HSE06 on r²SCAN geometries gives an In atom (bonded to 5 O at 2.07 to 2.24 Å) in InGaZnO4 (amorphous) (defect-free, quenched sample 3) (remark: such values missed their lab check, which had only other elements; a learned potential made the glass) a quadrupole coupling C_Q of ¹¹⁵In of 295 MHz.